Computed values

| formula | symmetry | system | functional | result |
|---|---|---|---|---|
| Ag9Cu | P4/m | - | BEEF-vdW | density of states within about 0.2 eV of the Fermi level 0.270 states/eV per atom |
| Cd2Zn3S2Te3 | R3m | neutral zinc self-interstitial, 30-site supercell | r2SCAN+rVV10+SOC | calculated widest gap near the Fermi level 0.732 eV; calculated gap between filled and empty levels 0.732 eV |